First-principles data

At the DFT (r2SCAN) level, As on Ga's site with added H near the interface of Al2O3 on As-terminated In0.5Ga0.5As(001) (2.3 Å into the In0.5Ga0.5As from interface 1, the upper As-terminated (001) face of In0.5Ga0.5As against Al2O3) (remark: one site in one model; not checked against measurements) shows a binding energy (positive if bound) relative to interstitial H 9.1 Å into the In0.5Ga0.5As (Fermi level at the VBM of In0.5Ga0.5As) of 1.00 eV, a binding energy (positive if bound) relative to interstitial H 9.1 Å into the In0.5Ga0.5As (Fermi level at mid-gap of In0.5Ga0.5As) of 1.01 eV and a binding energy (positive if bound) relative to interstitial H 9.1 Å into the In0.5Ga0.5As (Fermi level at the CBM of In0.5Ga0.5As) of 1.01 eV.